* Cd4SeS3 (Pmn2_1, No. 31): r2SCAN + SOC intrinsic carrier conc. (T = 900 K) 3.4e+15 per cm³
* BaAg2SiTe3Se (P1, No. 1): HSE06 + SOC intrinsic thermopower at 300 K with a scattering rate proportional to the density of states 251 μV/K, intrinsic thermopower at 600 K with a scattering rate proportional to the density of states 137 μV/K, intrinsic thermopower at 900 K with a scattering rate proportional to the density of states 102 μV/K